[HSE06 on r²SCAN geometries] amorphous InGaZnO4 of low density (5.24 g/cm³), In atom (bonded to 5 O at 2.08 to 2.23 Å), defect-free, quenched sample 5 (remark: such values missed their lab check, which had only other elements; a learned potential made the glass): ¹¹⁵In quadrupolar coupling constant C_Q = 165 MHz
[RPBE//r²SCAN+rVV10] initially bare Ge(100), with buckled dimers (p(2×2)), after adsorbing 12.5 F per nm², reaction F(g) → F(surface), 1.28 nm² cell (remark: r2SCAN+rVV10 missed its lab check on metals; a rebuilt layer, which a real surface needn't reach): average reaction energy from zero to this coverage = -4.03 eV
[transition-state theory on rev-vdW-DF2//r²SCAN+rVV10] amorphous SiO2 with 4.1 OH per nm², reaction O-[C3H9Si]* + MoCp2H2 → O-MoH(C5H5)2* + [C3H9Si]H (MoCp2H2 = bis(cyclopentadienyl)dihydridomolybdenum) at a full inhibitor layer of (dimethylamino)trimethylsilane (bound by SiMe3(NMe2) + H* → SiC3H9* + C2H7N; 2.8 per nm²), less one molecule per cell,, 1.45 nm² cell, gas at 10 Pa (remark: not checked against measurements; from a constrained structure, not a true saddle; one patch of a glass that a learned potential made; the slab has a lower form; with estimated vibrations): log10 of the rate constant from the adsorbed state in s⁻¹ at 250 °C = -18.1
[transition-state theory on HSE06-D3(BJ)//r²SCAN+rVV10] (001)-(2×1) surface of Si with a Ge surface layer one atom thick, clean away from the reaction site, reaction C2H5* → H* + C2H4(g) (β-hydride elimination; the group's β H atom goes to a surface Ge atom that is two bonds from its site) at the two atoms of one dimer (Ge-C2H5 and Ge-H), 2.36 nm² supercell (remark: not checked against measurements; a spin crossing wasn't calculated; a state with two lone dangling bonds may have a lower, spin-polarized form; the products lie above the transition state): common logarithm of the reaction rate constant over the barrier (s⁻¹) at T = 400 °C = -0.5, common logarithm of the reaction rate constant over the barrier (s⁻¹) at T = 600 °C = 2.7, common logarithm of the reaction rate constant over the barrier (s⁻¹) at T = 800 °C = 4.8, common logarithm of the reaction rate constant over the barrier (s⁻¹) at T = 1000 °C = 6.2
[optB88-vdW//rev-vdW-DF2] SiI2 adsorbate on the Co/Si-terminated CoSi2(110) facet (remark: the same calculation in rev-vdW-DF2 missed its lab check; an adsorbate has partly split): chemisorption or physisorption energy (negative if bound) = -2.58 eV, reaction energy to form it from the gases HI, SiH4 and H2 = -2.70 eV
[PBEsol on r²SCAN geometries] substitutional Na on the Cu site in amorphous Cu50Ta50, mean of the per-site values (remark: the same calculation in r2SCAN missed its lab check; a learned potential made the glass; only 1 site gave a value; sites were chosen for an easy hop of the host's atom): activation energy offset from copper self-diffusion by vacancy hopping (migration energy difference minus vacancy binding energy) = -0.54 eV
[r²SCAN] amorphous In-Zn mixed oxide with a molar In-to-Zn ratio of 5:1, O atom (bonded to 3 In; 2.98 Å from the defect) at interstitial H (charge +1; as a hydroxyl; nearest metals In at 2.5 Å, In at 2.7 Å, In at 2.8 Å, In at 2.8 Å and In at 2.9 Å) (remark: such values missed their lab check; a learned potential made the glass): NQCC C_Q for ¹⁷O = 3.36 MHz, electric field gradient asymmetry parameter = 0.66
[ωB97X-D3(BJ)] gaseous SnCl3(NHtBu), name: (tert-butylamido)trichlorotin: net atomic charge of tin in the Hirshfeld scheme = 0.57 e, q_Hirshfeld per Cl atom = -0.18 e, Hirshfeld charge on the tert-butylamido ligand = -0.05 e